Calculated properties

Formula; Symmetry; Case; Functional; Result
zircon-type ZrSiO4; -; -; r²SCAN+rVV10, averaged at 300 K; avg. mh* 2.37 m_e
Y4Se3S; Cmmm, orthorhombic; (2 0 1) facet; r²SCAN; surface formation energy 0.59 J m⁻²
BiInTeO6; P321; -; r²SCAN; "density 7.40 g cm⁻³; energy above the lowest-energy combination of other phases -12 meV per atom; E_coh 4.10 eV/atom"
Ag2NiF4; Pbam, orthorhombic; (0 1 0) facet; r²SCAN; IP 6.42 eV